Computed values

| compound | system | functional | remark | smallest bonded Al–Ni distance [Å] | maximum Al–Ni bond length [Å] | minimum Al–Al bond length [Å] | longest Al-Al bond distance [Å] | Al–F bond length to the adsorbate [Å] |
|---|---|---|---|---|---|---|---|---|
| bare NiAl(110) surface | surface Al atom (bonded to 6 Ni and 3 Al, and to F of the adsorbate; 0.1 Å above the adsorbate-free surface's top heavy atom) beside reacted ClF3 (split into Cl (on Al and Ni) and 3 × F (on Al)), at a coverage of 1.08/nm² | r2SCAN+rVV10 | other products may be lower | 2.44 | 2.64 | 2.88 | 2.98 | 1.84 |